## Ga7Te10 in R32
HSE06@PBE results
computed band gap: 1.60 eV

## RuCu3 in P4/mmm, +1.5% shear strain between [110] and [001]
DFT (PBE) results
DOS near EF (about ±0.2 eV): 0.799 states/eV per atom
average vF: 4.229 10⁵ m/s

## SbB3N4 in Pmm2
DFT-LDA results
DOS near EF (about ±0.2 eV): 0.204 states/eV per atom

## InYTeSe in Ima2
DFT-LDA results
remark: doubtful: it includes the strain energy of another functional's geometry
ΔEf: -0.92 eV atom⁻¹